| Formula | Case | Method | Remark | ¹⁷O isotropic hyperfine coupling constant [MHz] | Principal ¹⁷O HFCC (smallest in magnitude) [MHz] | Intermediate-magnitude principal value of the ¹⁷O hyperfine tensor [MHz] | Principal value of A(¹⁷O) with the largest magnitude [MHz] |
|---|---|---|---|---|---|---|---|
| InGaZnO4 quenched into the amorphous state at 270 K ps⁻¹ | O atom (neighbours Ga at 1.84 Å (which has 4 O), Zn at 1.96 Å (4 O), In at 2.15 Å (4 O); 2.68 Å from the defect) at an O vacancy (charge +1; the missing O was bonded to 2 In and 1 Ga; nearest metals In at 1.1 Å, In at 2.4 Å, Ga at 2.9 Å, Ga at 3.3 Å and Zn at 3.7 Å) | HSE06 on r²SCAN geometries | not checked against measurements; a learned potential made the glass; the structure isn't a minimum in HSE06; this form is never the stable one in HSE06 | -81.0 | -68.0 | -69.0 | -106 |